{"compound": "VAlO3", "space_group": "P-1", "method": "r2SCAN+U shifted to the HSE06 gap", "589 nm refractive index for polarization 53° off the c-axis": 2.00, "589 nm refractive index for polarization 39° off the c-axis": 2.05, "index of refraction at 589 nm along a principal axis tilted 28° from b": 2.17}